Calculated properties

At the r2SCAN+U level, Li4Mn3O8 (F222) shows a volume per atom of 8.6 A^3/atom.
At the PBEsol+DMFT at 600 K level, La2Cr2As2O3 (I4/mmm) (double counting: following, kelvin: 600) shows a magnetic-ion share of the DOS at whichever edge of that gap has the smaller share of 0.0 %.